ordered Al$_{0.4}$Ga$_{0.6}$Sb$_{0.4}$As$_{0.6}$ (space group Cm, no. 8) / HSE06 (remark: doubtful: it includes the strain energy of another functional's geometry) / energy relative to the composition-weighted average of Al$_{5}$Sb$_{2}$As$_{3}$ and Ga$_{5}$Sb$_{2}$As$_{3}$ in their Cm forms: -5.815 meV/atom